Calculated properties

r2SCAN run on Cs3Fe4(PO4)4 (P1) finished: formation energy = -2.15 eV per atom